Calculated properties

Q: What does DFT (r2SCAN) give for Sc4SbS3 (space group P63/mmc)?
A: The modulus of rigidity (G) is 57 GPa and the Young's modulus of elasticity is 143 GPa.

Q: What does DFT (r2SCAN) give for orthorhombic BaSiTeSe2 (space group Pnma)?
A: The modulus of rigidity (G) is 17 GPa and the Young's modulus of elasticity is 43 GPa.

Q: What does DFT (PBEsol) give for trigonal Cs3Sc8Th3Se16 (space group P3m1)?
A: The modulus of rigidity (G) is 25 GPa and the Young's modulus of elasticity is 64 GPa.

Task: estimate the DFT (r2SCAN) result for tetragonal PtCu8 (space group I4/mmm).
Answer: modulus of rigidity (G) 61 GPa and Young's modulus of elasticity 165 GPa